formula; system; theory; Ti off-centering distance d_off [Å]
InAs; Ti substituting for In, net charge +1 e; DFT (r2SCAN); 0.00